Simulation summary

1. alpha-Al2O3 in R-3c, La on Al's site next to interstitial Cu: PBE0 (remark: La_Al–Cu_i(+2) is lower with its parts further apart) transition level above valence band (+3/+2) 1.31 eV, transition level above valence band (+2/+1) 3.08 eV
2. Si (silicon), gallium–silicon complex (Ga(Si)–Si(i)): hybrid DFT (HSE06) (remark: Ga_Si–Si_i(+1) has rearranged away from the named sites) net spin moment (charge +1) 0 μB
3. RuIr3O8 (101) surface in Immm, No. 71, terminated by Ru over O: DFT (r2SCAN) work function 4.09 eV
4. SrSi(AsO4)2 (001) surface in C2/m, No. 12, terminated by a half-occupied layer of Sr over O, from the bulk band edges: hybrid DFT (HSE06) electron affinity 0.15 eV
5. MoxW1−xS2 (x = 0.103) in R3m, No. 160, disordered solid solution: r²SCAN+rVV10 mean nearest neighbour distances (Mo–S) 2.41 Å, mean nearest neighbour distances (W–S) 2.41 Å
6. La2MgPtO6 in P21/c, O vacancy, site 4e at 0.34 0.21 0.04: hybrid DFT (HSE06) (remark: further charges may be stable) transition level above valence band (+2/+1) 0.28 eV, transition level below conduction band (+2/+1) 3.62 eV, transition level above valence band (+1/0) 1.09 eV, transition level below conduction band (+1/0) 2.80 eV
7. Rb2WBr6 (001) surface in C2/m, No. 12, terminated by RbBr3 over W: r²SCAN+U+rVV10 surface energy 0.16 J/m²
8. C18H12F4MnN2O6 in P-1, No. 2: r²SCAN+rVV10 exfoliation energy 15.6 meV/Å², exfoliation energy 49 meV/atom, layer ionisation energy 4.38 eV, layer electron affinity 3.57 eV
9. CdSnxSi1−xP2 (x = 0.367) in I-42d, No. 122, disordered solid solution: r²SCAN+rVV10 mean nearest neighbour distances (Sn–P) 2.49 Å, mean nearest neighbour distances (Si–P) 2.26 Å
10. Mg4PdAu3 in R-3m, (10-11) surface, ending in half a plane of Au over Mg, Au, Mg and Pd: DFT (r2SCAN) outer atoms move out from slab middle (Au) -0.25 Å
11. Ti2Ir (001) surface in I4/mmm, No. 139, terminated by a half-occupied layer of Ir over Ti: DFT (r2SCAN) outer atoms move out from slab middle (Ir) -0.29 Å
12. elpasolite Rb2NaYF6 (111) surface, terminated by a half-occupied layer of Na over RbF3: DFT (r2SCAN) outer atoms move out from slab middle (Na) -0.21 Å
13. AuAlSe2 (010) surface in Ibam, No. 72, terminated by Se over AuAl: r²SCAN+rVV10 surface energy 0.19 J/m²
14. SrCu2F8 in C2/m, No. 12: r²SCAN+rVV10 exfoliation energy without relaxing the layer 24.9 meV/Å², layer spacing in the crystal 4.76 Å, shortest contact between layers 2.46 Å
15. Sr6TiO8 in Fm-3m, Ti vacancy: r²SCAN with HSE06 band edges emission width at 300 K (electron capture at charge -3) 0.52 eV
16. BaSr2O3 in Immm, No. 71: DFT (r2SCAN) energy above hull 25 meV/atom, cohesive energy 5.24 eV/atom, density 5.38 g/cm³